First-principles data

When Y on La's site next to interstitial O in hexagonal La2O3 (space group P-3m1) (charge -1, spin 1/2, about Cs symmetry, nucleus: La with 7 O at 2.35 to 2.73 Å, 3.93 Å from the atom with the most spin) is calculated with r2SCAN on HSE06 geometries (remark: this charge is never the stable one; the isotropic part lacks core polarization), the isotropic HFCC for lanthanum-139 is 29.6 MHz and the axial component T of the ¹³⁹La A-tensor (A∥ = a_iso + 2T) is 11.4 MHz.